Computed values

formula	space group	system	theory	formation energy per atom [eV atom⁻¹]	lab value
CoH₇K₂	Cm, No. 8	no spin	DFT (r2SCAN)	-0.20	-
cubic HfI₆Rb₂	-	-	r²SCAN+rVV10	-1.38	-
Cl₂Pt₃S₂	Immm, No. 71	-	r²SCAN+D4	-0.60	-
Mn₄NNa₄P₃	Pmmn, No. 59	-	DFT (r2SCAN)	-0.60	-
Ca3Os2Tc2O12	P1	-	DFT (r2SCAN)	-2.05	-
InTeBr	P21/c	-	DFT-PBE	-0.58	-
chalcopyrite GaLiSe₂	-	-	rev-vdW-DF2	-0.90	-
AsBa₃O₈Ta	R3m, No. 160	-	DFT (r2SCAN)	-2.87	-
CoSiSr	P4/nmm, No. 129	-	DFT (r2SCAN)	-0.42	-
Pt₅RbYb	P4/mmm, No. 123	-	DFT (r2SCAN)	-0.38	-
Cs₃Li₅Mo₄O₁₆	R3, No. 146	-	DFT (r2SCAN)	-2.30	-
Al2Se3	Pnma	-	r²SCAN+rVV10	-0.97	Al2Se3 (phase not stated): formation enthalpy -542.7 kJ/mol (298 K)